Formula	Space group	Case	Functional	Remark	Isotropic hyperfine parameter a for zirconium-91 [MHz]
monoclinic zirconium oxide	-	V_O–C_O pair, charge -1, spin 1/2, on the O site with 4 Zr at a mean 2.21 Å and the O site with 3 Zr at a mean 2.09 Å, about C1 symmetry, nucleus: Zr with 5 O at 2.11 to 2.20 Å and 1 C at 2.12 Å, 4.15 Å from the atom with the most spin	r2SCAN on HSE06 geometries	hardly checked against measurements for such a metal; much of the isotropic part may be the PAW potential's error; the isotropic part is numerically unsure by about 3 MHz; the orbital term is left out, and may be large; the isotropic part lacks core polarization; in a test radical the isotropic part was over 25% off the all-electron value	-10.3
HfZrO4 (HZO)	Pc	Ge_Hf, polar orthorhombic phase, Hf and Zr in alternate (001) planes, charge +1, spin 1/2, about C1 symmetry, nucleus: Zr with 7 O at 2.01 to 2.39 Å, 2.39 Å from the atom with the most spin	r2SCAN on HSE06 geometries	the isotropic part is numerically unsure by about 3 MHz; the isotropic part lacks core polarization; in a test radical the isotropic part was over 25% off the all-electron value	2.77